Task: estimate the r2SCAN+rVV10 result for NaInGeSe$_{4}$ (I$\bar{4}$).
Answer: modulus of rigidity 10 GPa and modulus of elasticity 26 GPa

Task: estimate the DFT-PBEsol result for IrSi$_{2}$ (Fm$\bar{3}$m).
Answer: modulus of rigidity 28 GPa and modulus of elasticity 81 GPa

Task: estimate the DFT-r2SCAN result for MnTi$_{2}$N$_{3}$ (P$\bar{3}$m1).
Answer: modulus of rigidity 144 GPa and modulus of elasticity 358 GPa

Q: What does DFT-r2SCAN give for LiSm$_{2}$SbO$_{6}$ (P2$_{1}$/c)?
A: The modulus of rigidity is 62 GPa and the modulus of elasticity is 157 GPa.

Task: estimate the DFT-r2SCAN result for ReRuOs$_{2}$ (Cmcm).
Answer: modulus of rigidity 253 GPa and modulus of elasticity 627 GPa

Task: estimate the DFT-r2SCAN result for NaCdInI$_{4}$ (Pnma).
Answer: modulus of rigidity 7 GPa and modulus of elasticity 18 GPa

Task: estimate the DFT-r2SCAN result for scheelite-type AgTcO4 (I41/a).
Answer: modulus of rigidity 14 GPa and modulus of elasticity 37 GPa

Q: What does r2SCAN+rVV10 give for AgScHf2S6 (P-31m)?
A: The modulus of rigidity is 24 GPa and the modulus of elasticity is 62 GPa.